| formula | space group | theory | mean nearest-neighbour (NN) distance of gadolinium for a coordination number of 6 [Å] |
|---|---|---|---|
| gadolinium indate | C2/m | DFT (PBE) | 2.357 |